We ran r2SCAN on Sr2ZnSi3 (Fmmm) and found that its D_calc is 3.89 g/cc, its decomposition energy ΔEd (compound minus competing phases) is -12 meV/atom, its cohesive energy Ec is 3.68 eV atom⁻¹ and its Fermi-level density of states is 0.39 per eV per atom. We ran r2SCAN on Tc3FeGa4 (P4/mmm) and found that its D_calc is 9.37 g/cc, its decomposition energy ΔEd (compound minus competing phases) is 211 meV/atom, its cohesive energy Ec is 4.38 eV atom⁻¹ and its Fermi-level density of states is 0.64 per eV per atom.